DFT results

Q: What does DFT (r2SCAN) give for NaScOsH6 in F-43m?
A: The ΔHf is -0.50 eV atom⁻¹.

Task: estimate the BEEF-vdW result for corundum-type V2O3 in R-3c.
Answer: calculated VBM–CBM gap 0.00 eV
In the lab, V2O3 (phase not stated) shows a band gap of 0.6 eV (approximate, insulating phase below about 150 K).

Task: estimate the PET-MAD-S 1.6 (machine-learned potential) result for RbLiZnF6 in P312 (remark: without LO-TO splitting).
Answer: highest-frequency Γ mode without LO–TO splitting 486 cm^-1

Task: estimate the r2SCAN-L result for TlInCd2F4Cl2 in I4mm (at 4 GPa).
Answer: volume 19.7 A^3/atom

Q: What does DFT (r2SCAN) give for Na2ZnGeTe4 in I-4?
A: The lowest optical phonon frequency at Γ (imaginary shown as negative) is 33.29 cm^-1.

Task: estimate the hybrid DFT (HSE06) result for AlBP2 in Pmn21 (+2.25% strain along the [100] axis, no transverse cell relaxation).
Answer: calculated VBM–CBM gap 1.36 eV

Task: estimate the r2SCAN+D3(BJ)-ATM result for CaY2Ag2Au in I4mm.
Answer: ΔHf -0.53 eV atom⁻¹

Q: What does DFT (PBEsol) give for Cs2KIrBr6 in Fm-3m?
A: The mean electronic dielectric constant ε∞ is 3.540, the orientationally averaged refractive index in the long-wavelength limit is 1.881 and the optical anisotropy Δn (ne − no) is 0.000.

Q: What does DFT (PBEsol) give for ordered Cd0.5Hg0.25Zn0.25S in R3m?
A: The calculated minimum direct energy gap is 0.528 eV.

Q: What does TPSS give for NbIrCoAl in F-43m (remark: doubtful: it includes the strain energy of another functional's geometry)?
A: The ΔHf is -0.55 eV atom⁻¹.

Task: estimate the EAM (force field) result for TiPd7 in Fm-3m (under biaxial strain of +3% in the (001) plane).
Answer: volume 15.4 A^3/atom

Q: What does DFT (PBEsol) give for Y2GaSb4 in P-4m2?
A: The calculated VBM–CBM gap is 0.00 eV.